First-principles data

[TM] Cu2O (P4_2/mnm): density of states within about 0.2 eV of the Fermi level = 0.148 states/eV per atom
[HSE] Mo2IrAg2Pt3 (Pmm2): density of states within about 0.2 eV of the Fermi level = 0.684 states/eV per atom